{"compound": "vanadium technetium oxide (VTc2O8)", "space_group": "C2/m", "method": "r²SCAN+rVV10", "electron effective mass m* [m0]": 1.10}
{"compound": "francium vanadium bromide (Fr2VBr6)", "space_group": "I4/mmm", "method": "r²SCAN+U+rVV10", "electron effective mass m* [m0]": 2.10}